First-principles data

Calculations on Fm-3m CaF2(110) on P4bm Ba2TiSi2O8(110), fit 2 with r2SCAN+rVV10 with HSE06 band edges yield a valence offset (film less substrate) of -1.81 eV and a conduction offset (film less substrate) of 1.82 eV.
With r2SCAN+rVV10, we obtain for Zr5Si4 in No. 92 a work of adhesion to Zn(0001) by r2SCAN+rVV10 of 2.18 J/m² and a wetting ratio with Zn(0001) by r2SCAN+rVV10 of 1.83.
Calculations on Fm-3m Li2S(110) on R3m BaTiO3(11-20), fit 2 with r2SCAN+rVV10 with HSE06 band edges yield a valence offset (film less substrate) of 1.14 eV and a conduction offset (film less substrate) of 1.80 eV.
With r2SCAN, we obtain for AlNi4Mn3 in No. 229 a net moment of 1.85 μB/atom.
Calculations on P63/mmc Ti2AlC(0001) on C2/m In2Ge2O7(110) with r2SCAN+rVV10 with HSE06 band edges (remark: this method failed a lab check: a barrier's change between two metals on one substrate) yield an electron barrier of -0.365 eV and a hole barrier of 4.24 eV.
Calculations on AlSc2O in No. 194 with r2SCAN yield a net moment of 0.00 μB/atom.
Calculations on TiO2(112) (I41/amd) on CaSb2O6(10-12) (P-31m) with r2SCAN+rVV10 with HSE06 band edges yield a valence offset (film less substrate) of 0.0185 eV and a conduction offset (film less substrate) of -1.19 eV.
With r2SCAN+rVV10 with HSE06 band edges, we obtain for the HgIn(11-20) (R-3m)/AlSb(111)B (F-43m) interface, coincidence cell 3 (remark: this method failed a lab check: a barrier's change between two metals on one substrate) an electron barrier of 1.21 eV and a hole barrier of 0.339 eV.